tetragonal Ba2Ca2SbBiS (I4mm, #107) by TASK → effective mass of electrons 0.31 m₀
Rb4SeTe (R-3m) by TM → effective mass of electrons 0.31 m₀
triclinic BaSiTe3 (P-1, #2) by r²SCAN → effective mass of electrons 0.70 m₀
Hf3S5Te (P31m) by r²SCAN → effective mass of electrons 0.59 m₀
BaSr3S4 (P63/mmc) by r²SCAN → effective mass of electrons 0.58 m₀
monoclinic Sn2SiSe2S2 (Cm, #8) by AM05 (remark: doubtful: the cells may differ in a second way, such as a distortion that only some of them made, so their differences needn't come from the stated change) → effective mass of electrons 0.52 m₀
In3SeF7 (P3m1) by OFR2 → effective mass of electrons 0.56 m₀
triclinic RbLiSnBr3Cl3 (P1, #1) by GGA-PBEsol → effective mass of electrons 0.79 m₀